Calculated properties

We ran B3LYP-D4/C-PCM with 12 explicit outer waters on Ru(C5HF6O2)(H2O)4²⁺ (aq) (octahedral, doublet, ligand bound by 2 carbonyl O; ligand, in any protonation state: hexafluoroacetylacetonate) and found that its mean bond length from Ru to the ligand's carbonyl O is 2.000 Å, its mean Ru–O(H2O) bond length is 2.054 Å, its number of H-bonds donated to outer-shell waters is 8 and its count of accepted hydrogen bonds from outer-sphere water is 2.